Calculated properties

| crystal | symmetry | functional | shear modulus [GPa] | Young's modulus E [GPa] |
|---|---|---|---|---|
| CoAl2VO6 | R3, #146 | DFT-r2SCAN | 112 | 288 |